Calculated properties

crystal  system  theory  remark  result
regular O atom near the interface of SiO2 on the polar faces of 4H-SiC  0.9 Å into the amorphous SiO2 from interface 1, the Si face, (0001), of 4H-SiC against SiO2, total charge +1, reaction: H in a bond of the channel → H on the interface's O  HSE06 + transition-state theory with a kT/h prefactor  one path at one site in one model; the reactants have a lower arrangement; not checked against measurements  log10 of the forward rate constant (s⁻¹) from the ZPE-corrected barrier at 125 °C 8.8; log10 of the forward rate constant (s⁻¹) from the ZPE-corrected barrier at 400 °C 10.7
normal Si–O bond near the interface of SiO2 on Si0.5Ge0.5(001) with its lattice strained to that of Si  0.8 Å into the amorphous SiO2 from interface 1, total charge 0, reaction: among the atoms of Si-O + H2O, a step that breaks O-H and forms Si-O, Si-O and O-H  RPBE + transition-state theory with a kT/h prefactor  one path at one site in one model; a more direct path may be much lower; not checked against measurements  log10 of the forward rate constant (s⁻¹) from the ZPE-corrected barrier at 125 °C -12.7; log10 of the forward rate constant (s⁻¹) from the ZPE-corrected barrier at 400 °C -2.0; base-10 logarithm of the reverse rate constant (s⁻¹) including zero-point energy at 125 °C 4.3; base-10 logarithm of the reverse rate constant (s⁻¹) including zero-point energy at 400 °C 8.0
unsaturated bond on a Ge atom bonded to three other Ge atoms, close to the interface of GeO2 on Ge(001)  1.5 Å into the Ge from interface 2, total charge -1, reaction: Ge-H + H in a bond of the channel → bare Ge + H2  HSE06 + transition-state theory with a kT/h prefactor  one path at one site in one model; the bonds that change differ from those named; may include a change elsewhere in the stack; not checked against measurements  log10 of the forward rate constant (s⁻¹) from the ZPE-corrected barrier at 125 °C -2.7; log10 of the forward rate constant (s⁻¹) from the ZPE-corrected barrier at 400 °C 3.9
threefold-coordinated As with a dangling bond, bonded to one As, one Ga and one In, near the interface of Al2O3 on the As-terminated In0.5Ga0.5As(001) surface  1.4 Å into the In0.5Ga0.5As from interface 2, the lower As-terminated (001) face of In0.5Ga0.5As against Al2O3, total charge 0, reaction: among the atoms of As-H + HF, a step that breaks As-H, As-H and Al-F and forms As-F and H-H  HSE06 + transition-state theory with a kT/h prefactor  one path at one site in one model; a more direct path may be much lower; an end point may not be fully relaxed; more than one step, with one saddle converged; not checked against measurements  log10 of the forward rate constant (s⁻¹) from the ZPE-corrected barrier at 125 °C -15.3; log10 of the forward rate constant (s⁻¹) from the ZPE-corrected barrier at 400 °C -3.5
unsaturated bond on a Si atom bonded to three other Si atoms, close to the interface of HfSiO4 on Si(001)  0.5 Å into the Si from interface 2, the lower (001) face of Si against HfSiO4, total charge 0, reaction: Si-H + H′2 → Si-H′ + HH′  r²SCAN + transition-state theory with a kT/h prefactor  one path at one site in one model; the same calculation in HSE06 missed its lab check  log10 of the forward rate constant (s⁻¹) from the ZPE-corrected barrier at 125 °C -17.5; log10 of the forward rate constant (s⁻¹) from the ZPE-corrected barrier at 400 °C -4.8; base-10 logarithm of the reverse rate constant (s⁻¹) including zero-point energy at 125 °C -17.7; base-10 logarithm of the reverse rate constant (s⁻¹) including zero-point energy at 400 °C -5.0
intact Si-N bond near the interface of nitrided SiO2 on Si(001)  0.0 Å into the amorphous SiO2 from interface 2, total charge 0, reaction: Si-N + H2 → Si-H + H-N  HSE06 + transition-state theory with a kT/h prefactor  one path at one site in one model; not checked against measurements  log10 of the forward rate constant (s⁻¹) from the ZPE-corrected barrier at 125 °C -8.2; log10 of the forward rate constant (s⁻¹) from the ZPE-corrected barrier at 400 °C 0.7; base-10 logarithm of the reverse rate constant (s⁻¹) including zero-point energy at 125 °C -0.9; base-10 logarithm of the reverse rate constant (s⁻¹) including zero-point energy at 400 °C 5.0
an O vacancy near the interface of SiO2 on Ge(001)  0.5 Å into the amorphous SiO2 from interface 1, total charge +1, reaction: Si-H-Ge → Si-Ge + H on a nearby anion  r²SCAN + transition-state theory with a kT/h prefactor  one path at one site in one model; not checked against measurements  log10 of the forward rate constant (s⁻¹) from the ZPE-corrected barrier at 125 °C -8.4; log10 of the forward rate constant (s⁻¹) from the ZPE-corrected barrier at 400 °C 0.6
V_N near the interface of coherently strained Al0.25Ga0.75N on GaN(0001)  3.5 Å into the Al0.25Ga0.75N from interface 1, the Ga face, (0001), of GaN against Al0.25Ga0.75N, total charge +2, reaction: H in the N vacancy → the vacancy + H on a nearby anion  HSE06 + transition-state theory with a kT/h prefactor  one path at one site in one model; not checked against measurements  log10 of the forward rate constant (s⁻¹) from the ZPE-corrected barrier at 125 °C -15.6; log10 of the forward rate constant (s⁻¹) from the ZPE-corrected barrier at 400 °C -3.7; base-10 logarithm of the reverse rate constant (s⁻¹) including zero-point energy at 125 °C 4.0; base-10 logarithm of the reverse rate constant (s⁻¹) including zero-point energy at 400 °C 7.9